First-principles data

A C atom (in C4H10Ga; bonded to 2 H, C and Ga; one of 2 alike) of reacted GaEt3 (split into C4H10Ga (on Al) and C2H5 (on Al)) on bare Al(111) slab (coverage 0.91 per nm²) was studied in PBEsol ΔSCF on r²SCAN+rVV10 geometries (remark: not checked against measurements; other products may be lower), where its core-level C 1s binding-energy shift (relative to C bonded to 2 H, C and Ga in gaseous GaEt3, after adding the adsorbate-free surface's work function) equals -1.82 eV.
Li on Pb's site in galena (PbS) [Fm-3m] was studied in DD-RSH-CAM, where its nearest-neighbour distance dNN of Li (neighbour: S), charge -1 equals 2.56 angstrom and its Li off-site displacement, q = -1 equals 0.50 angstrom.
Within rev-vdW-DF2, the reaction Si2H6* → SiH3SiH2* + H* on Ni-terminated δ-Ni2Si(100) (axes b < a < c) precovered with 2.9 CH2CHCH2 per nm² (1.05 nm² cell) (remark: this method missed its lab check on clean surfaces' barriers; the layer rearranges into a higher form than its reference, and a lower one may exist; it may split as it lands) is found to have an Ea from the adsorbed reactant of 0.05 eV.
Within HSE06 on r²SCAN geometries, an O atom (bonded to 4 Zn at 1.88 to 2.01 Å) in amorphous phase of In-Ga-Zn-O with 5:1:6 cation stoichiometry (defect-free, quenched sample 6) (remark: such values missed their lab check; a learned potential made the glass) is found to have a ¹⁷O quadrupole coupling C_Q (eQV_zz/h) of 2.66 MHz.
The reaction Nb-O + HF → Nb-F + H-O of one molecule with one Nb-O bond in amorphous Nb2O5 (at one 1.9 Å bond picked as typical, with the attacked Nb bonded to 6 O, and the leaving O to 3 Nb at angles of 106° and 131° to the bond) was studied in r²SCAN+rVV10 (remark: a learned potential made the glass; other bonds change too), where its ΔE_ZPE (free gas + empty glass → pre-reactive complex) equals 0.06 eV.
polar orthorhombic (Pca21) HfO2 with Li on 6.25% of the cation sites and compensating vacancies on 4.69% of the O sites (stress-free, one quasi-random Hf30Li2O61 cell, single domain, axis 1 the long one and 3 along the polarization as counted from fluorite) was studied in HSE06 (remark: not checked against measurements), where its piezoelectric stress constant e33 equals -0.46 C m⁻², its piezoelectric stress constant e31 equals -0.07 C m⁻², its piezoelectric stress constant e32 equals -1.11 C m⁻², its piezoelectric stress constant e15 equals 0.15 C m⁻² and its piezoelectric stress constant e24 equals 0.68 C m⁻².
The band of the bend of NH bonded to two Si (the higher in wavenumber of 2 such; one mode per cell) at the reacting site after the step Ru(chd)(CO)3 → Ru(chd)(CO)2* + CO (chd = 1,3-cyclohexadiene) on β-Si3N4(0001) with 6.0 NH2/nm² and 6.0 NH/nm² (1.5 nm² cell) was studied in r²SCAN+rVV10 (remark: such values missed their lab check in r2SCAN+rVV10; the product may have lower forms), where its harmonic frequency ω equals 1194 cm⁻¹.
Within HSE06, the S_{O}-S_{O} associate in monoclinic HfO2 (charge +1, spin 1/2, on the O site with 3 Hf at a mean 2.08 Å and the O site with 3 Hf at a mean 2.08 Å, about C1 symmetry, nucleus: O with 4 Hf at 2.17 to 2.24 Å, 2.78 Å from the atom with the most spin) (remark: this charge is never the stable one) is found to have a principal component of A(¹⁷O) with the smallest absolute value of -13.6 MHz, a ¹⁷O A-tensor eigenvalue of intermediate magnitude of -13.6 MHz, a principal component of A(¹⁷O) with the largest absolute value of -29.0 MHz and an A_iso^core(¹⁷O) of 4.01 MHz.
Within HSE06, interstitial O near the interface of amorphous HfO2 on amorphous InGa3Zn2O8 (6.3 Å into the amorphous InGa3Zn2O8 from interface 1, bonded to 1 Ga + 1 O at charge +1, bonded to 1 Ga + 1 In + 2 Zn at charge -2) (remark: one site in one model; a metastable level; includes a wider rearrangement of the stack; the defect moves or rebonds away from this site; not converged with the cell's size; its depth differs with its charge; this method missed its lab check) is found to have an ε(-1/-2) − E_VBM, a-InGa3Zn2O8 of 1.41 eV, an Ec − E(-1/-2), amorphous InGa3Zn2O8 of 1.45 eV, an ε(-1/-2) − E_VBM, a-HfO2 of 1.04 eV and an Ec − E(-1/-2), amorphous HfO2 of 4.52 eV.
Al(CH3)2Cl adsorbed on Al-terminated γ-TiAl(110) precovered with 8.8 CH3 per nm² (1.37 nm² cell) was studied in rev-vdW-DF2 (remark: the surface itself rearranges; the layer rearranges into a lower form than its reference; an adsorbed state may be short-lived; the layer has a lower arrangement that the search missed; the search may have missed a lower arrangement of the layer; may include a further rebuilding of the surface; the layer is metastable), where its shortest adsorbate-surface Al-Al bond length equals 3.01 angstrom, its d(Al_ads–Ti_surf), shortest equals 3.04 angstrom, its d(Cl_ads–Al_surf), shortest equals 2.35 angstrom, its max. Al-C bond length (adsorbate) equals 2.01 angstrom and its Al–Cl bond length in the adsorbate equals 2.38 angstrom.
an O vacancy with added H and F near the interface of monoclinic HfO2(001) on amorphous SiO2 (0.2 Å into the monoclinic HfO2 from interface 1) was studied in r²SCAN (remark: one site in one model; this method missed its lab check), where its O–H bond length in charge state +2 equals 0.980 angstrom, its oxygen–hydrogen harmonic stretching wavenumber, charge state +2 equals 3451 cm⁻¹, its anharmonically corrected O-H stretching frequency, q = +2 equals 3193 cm⁻¹, its harmonic vibrational frequency of the O-D stretch, charge +2 equals 2512 cm⁻¹ and its anharmonically corrected O-D stretch wavenumber for charge state +2 equals 2377 cm⁻¹.
ZrO2, tetragonal, S.G. P42/nmc, cation sites 6.25% Sr and 12.5% Ta (stress-free, one quasi-random Zr26Ta4Sr2O64 cell) was studied in LDA (remark: not checked against measurements; the tetragonal cell is distorted, and is tetragonal only on average), where its shortest lattice parameter of the pseudocubic cell equals 5.051 angstrom, its intermediate pseudocubic lattice parameter equals 5.064 angstrom and its longest cell edge in the pseudocubic setting equals 5.123 angstrom.